First-principles data

formula, case, theory, remark, result
otherwise H-covered Si(001)-2×1, "band of the wag of SiH2 bonded to Cl and Ge (one mode per cell) at the reacting site after the step SiH2Cl2(g) → SiH2Cl* + Cl* (at the two atoms of one dimer (bare Si and bare Ge)), 2.4 nm² cell", DFT (PBEsol), "not checked against measurements; the product may have lower forms; rough, from few k-points", total in-plane IR intensity per cell (both components added) 61 km/mol
amorphous SiO2 slab bearing 4.1 OH per square nanometer of surface, "band of the bend of OH bonded to Si (mixed with the Si-O stretch of OH bonded to Si; motion of the slab's own bonds; the higher in wavenumber of 2 such; one mode per cell) at the reacting site after the step O-H* + O-SiMe2(NMe2)* → (O)2SiMe2* + HNMe2 (earlier: SiMe2(NMe2)2 binds at O-H and loses NMe2 as HNMe2), in-plane cell area of 1.5 nm²", rev-vdW-DF2, "not checked against measurements; one small patch, and a learned potential made the glass; the product may have lower forms", IIR per cell (E ⊥ surface) 26 km/mol